Calculated properties

crystal & symmetry & case & method & remark & result \\
\hline
tetradymite-type Sb$_2$SeTe$_2$ & - & $\mathrm{Fe_{Sb}}$ defect, 1 in 14 & mBEEF & - & total spin moment per cell 5.002 μ_B; highest spin magnetic moment among all atomic sites 3.643 μ_B \\
In$_8$N$_3$P$_2$As$_3$ & Pm, no. 6 & $\mathrm{Se_{P}}$ defect (site 2 of 2), 1 in 4 & MS0 & doubtful: it includes the strain energy of another functional's geometry & substitutional energy -0.91 eV \\
SrCa3Rh & P-1 & - & GGA-PBEsol & - & θ$_D$^el 202.2 K \\
Fe$_3$Pt$_4$PdNi$_4$ & Pm, no. 6 & neutral $\mathrm{Ni_{Fe}}$ defect (next to 5 Ni and 7 Pt), 24-atom cell, from the pure elements & GGA-PBEsol & - & E$_f$ 0.25 eV \\